Within r2SCAN+rVV10, an orthorhombic (Pca2_1) Hf0.5Zr0.5O2(001) ferroelectric capacitor with Ta-terminated TaN(111) electrodes at zero bias (8 cation planes thick, ordered alloy, rock-salt TaN strained to fit the film, abrupt single-domain model, polarization counted from cubic fluorite, with 1/2 O added for each outermost cation at its top interface, polarized away from the top interface, at the interface that the polarization points away from) (remark: not checked against measurements; an electrode reconstructed) is found to have a number of contacts from film O to electrode Ta, normalized by interface area of 34.1 per nm², a minimum distance between O in the film and Ta in the electrode of 2.11 Å, an average O(film)–Ta(electrode) contact distance of 2.19 Å, a number of contacts from film Zr to electrode Ta, normalized by interface area of 12.6 per nm², a minimum distance between Zr in the film and Ta in the electrode of 3.07 Å and an average Zr(film)–Ta(electrode) contact distance of 3.55 Å.